m-ZrO2, C_i, charge +1, spin 1/2, about C1 symmetry, nucleus: Zr with 7 O at 2.07 to 2.37 Å and 1 C at 2.34 Å, 2.34 Å from the atom with the most spin
functional: PBEsol on HSE06 geometries
remark: this charge is never the stable one; the isotropic part lacks core polarization
axial ⁹¹Zr hyperfine coupling b (A∥ = a + 2b): -0.57 MHz

ordered Hf0.5Zr0.5O2 in Pc, monoclinic, Cu_Hf, polar orthorhombic phase, Hf and Zr in alternate (001) planes, charge -2, spin 1/2, about C1 symmetry, nucleus: Zr with 7 O at 2.02 to 2.37 Å, 3.62 Å from the atom with the most spin
functional: DFT-HSE06
remark: hardly checked against measurements for such a metal; the isotropic part lacks core polarization
axial ⁹¹Zr hyperfine coupling b (A∥ = a + 2b): -0.32 MHz